Simulation summary

According to r2SCAN+rVV10, monoclinic UDy2Rb2S6 in C2/m has an electron effective mass m* of 27.00 m_e.

At the r2SCAN level, tetragonal Sn2InMgSr in I-4m2 shows an enthalpy of formation of -0.4 eV/atom.

At the r2SCAN+U shifted to the HSE06 gap level, orthorhombic Cr2GeO4F2 in Pnma shows a direct optical absorption onset E_onset at 1 μm⁻¹ of 5.15 eV, a computed optical absorption onset relative to Eg of 0.09 eV, a direct optical absorption onset E_onset at 10 μm⁻¹ of 5.55 eV, a direct optical absorption coefficient α at λ = 589 nm of 0.00 per μm and a theoretical maximum power conversion efficiency of a 0.5 μm thick solar cell from direct absorption of 0.0 %.

At the r2SCAN+SOC level, monoclinic HfSc2Rb2S6 in C2/m shows a r2SCAN-calculated gap including spin-orbit effects of 1.94 eV.